r²SCAN run on Ba2NiO4 (space group I4/mmm), (101) surface, ending in NiO over O finished: vacuum work function = 5.7 eV
HSE06 run on Mg6GeO8 (space group Fm-3m), Ge on Mg's site (remark: further charges may be stable) finished: (0/2+) defect level above the top of the valence band = 4.04 eV, (0/2+) defect level below the bottom of the conduction band = 2.14 eV
r²SCAN run on orthorhombic VIr, neutral missing vanadium atom (Va_V), vanadium-rich environment finished: formation energy E_f = 2.7 eV
r²SCAN run on cobalt (space group Fm-3m), (111) slab, Co termination above Co finished: μ_loc (topmost Co atoms) = 2.00 μ_B
r²SCAN run on Sc0.75Y0.25B12 (space group Fm-3m), random alloy finished: E_f = -0.2 eV per atom
r²SCAN run on α-sodium antimony disulfide, (110) slab, Na termination above S finished: displacement of surface sodium atoms away from the middle of the slab = -0.29 angstrom
DD-RSH-CAM run on Au3ScO6 (space group P-1), zirconium atom occupying a scandium lattice site (ZrSc) (remark: further charges may be stable) finished: (0/+) defect level above the top of the valence band = 2.43 eV, (0/+) defect level below the bottom of the conduction band = 0.93 eV
r2SCAN with HSE06 band edges run on Al6C3N2 (space group R-3m), carbon-on-aluminum antisite defect (CAl), Wyckoff position 6c at (0, 0, 0.19), growth conditions giving the defect its lowest formation energy (remark: further charges may be stable) finished: formation energy for EF in the middle of the band gap = 2.26 eV
r²SCAN run on CaSn0.75Zr0.25O3 (space group Pnma), random alloy finished: alloy formation energy relative to the end members = -2.5 meV/atom, interaction parameter Ω = -0.068 eV per shared site, calculated density = 5.31 g/cm^3, unit-cell volume increase over the Vegard value = 0.1 %
HSE06 run on germanium, defect pair of a substitutional aluminum dopant and a substitutional tin dopant (AlGe–SnGe) finished: E_bind (Al_Ge^{-} + Sn_Ge^{0} -> (Al_Ge–Sn_Ge)^{-}, > 0 is attractive) = -0.14 eV
HSE06 run on Ag2SnTe3 (space group Cmc2_1), (110) slab, AgSnTe2 termination above Ag2Te2, from the bulk band edges finished: E_vac − E_VBM = 5.2 eV
r2SCAN+rVV10 run on Ca2Zn2Bi3 (space group C2/m), (10-1) slab, Bi termination above Zn finished: half the trace of the surface stress tensor (tensile positive) = 1.2 N/m
HSE06 run on TlAlSiO4 (space group Pnma), interstitial O (remark: further charges may be stable) finished: (0/2+) defect level above the top of the valence band = 1.01 eV, (0/2+) defect level below the bottom of the conduction band = 3.81 eV, (2-/0) defect level above the top of the valence band = 2.65 eV, (2-/0) defect level below the bottom of the conduction band = 2.17 eV
r2SCAN+rVV10 run on In0.489Al0.511Sb (space group F-43m), random alloy finished: cell volume per atom = 32 Å³/atom
r2SCAN+rVV10 with HSE06 band edges run on 1T-titanium disulfide (space group P-3m1), silicon atom occupying a titanium lattice site (SiTi), at the defect's most favorable μ limit finished: formation energy for EF in the middle of the band gap = 0.81 eV
r2SCAN with HSE06 band edges run on gamma-yttrium disilicate, nitrogen atom occupying an oxygen lattice site (NO), 2a site at (0, 0, 0) finished: (0/+) defect level above the top of the valence band = 1.35 eV, (0/+) defect level below the bottom of the conduction band = 5.37 eV, (-/0) defect level above the top of the valence band = 2.78 eV, (-/0) defect level below the bottom of the conduction band = 3.94 eV
r²SCAN run on Ca2Cu2Zn15 (space group R-3m), interchange of one Cu atom and one Zn atom, charge: 0 finished: energy cost of swapping two nearby atoms = -0.26 eV
r²SCAN run on CrB-type nickel monoboride, neutral missing nickel atom (VNi), nickel-rich environment finished: formation energy E_f = 1.8 eV
HSE06 run on clinoenstatite (MgSiO3) (space group P21/c), interstitial Mg (remark: further charges may be stable) finished: (0/2+) defect level above the top of the valence band = 5.21 eV, (0/2+) defect level below the bottom of the conduction band = 1.52 eV
r2SCAN+rVV10 run on AsPO4 (space group Pnma), (001) slab, 2 O (out of PO2) termination above As, P (out of PO2) and O finished: displacement of surface oxygen atoms away from the middle of the slab = -0.32 angstrom
r2SCAN+rVV10 with HSE06 band edges run on Sc2TeSe2 (space group Immm), F on Se's site finished: (0/+) defect level above the top of the valence band = 1.32 eV, (0/+) defect level below the bottom of the conduction band = 0.02 eV
HSE06 run on Cu1.083Ag1.917AsS4 (space group Pmn2_1), statistically disordered mixed crystal finished: conduction band edge near k = (0, 0, 0.34) relative to the VBM = 1.59 eV
r2SCAN+rVV10 run on Fe3GeTe2 (space group P63/mmc), (0001) surface, ending in Te over Fe finished: surface formation energy = 0.2 J/m²
r²SCAN run on distrontium cuprate (space group Immm), (001) slab, O termination above Sr finished: displacement of surface oxygen atoms away from the middle of the slab = -0.01 angstrom
r2SCAN with HSE06 band edges run on zinc oxide, cerium atom occupying a zinc lattice site (CeZn), at the defect's most favorable μ limit (remark: further charges may be stable) finished: E_f(q = +2, EF = E_VBM) = -2.62 eV, E_f(q = +1, EF = E_VBM) = -0.97 eV
r2SCAN+rVV10 run on BiRuO5 (space group P1), (001) surface, ending in O over 2 O, from the bulk band edges finished: E_vac − E_VBM = 7.0 eV
r2SCAN with HSE06 band edges run on SrZr(PO4)2 (space group P-1), lithium atom occupying a strontium lattice site (LiSr) (remark: further charges may be stable) finished: PL band width W(300 K) for electron capture by the 0 state = 0.86 eV
r²SCAN run on MgZn3O4 (space group Pmn2_1) finished: cell volume per atom = 12 Å³/atom
r2SCAN+rVV10 with HSE06 band edges run on CsOH·3H2O (space group P2_1/c), chlorine atom occupying an oxygen lattice site (ClO), 4e site at (0.0, 0.71, 0.1), most favorable growth conditions for the defect finished: formation energy for EF in the middle of the band gap = 0.93 eV
HSE06 run on 8H-zinc sulfide, chlorine atom occupying a sulfur lattice site (ClS), 2b position, fractional coordinates 1/3, 2/3, 0.84 finished: (0/+) defect level below the bottom of the conduction band = 0.04 eV [lab value: ZnS (phase not stated): defect level below the conduction band = 0.1 eV (for Cl, donor, Cl on S site)]
r²SCAN run on Rb3NaTiO4 (space group P2_1/c), (10-1) slab, Na termination above Rb finished: displacement of surface sodium atoms away from the middle of the slab = -0.33 angstrom
r2SCAN+rVV10 run on monoclinic potassium hexachlorostannate, (10-2) slab, Cl termination above KCl, from the bulk band edges finished: electron affinity (EA) = 4.2 eV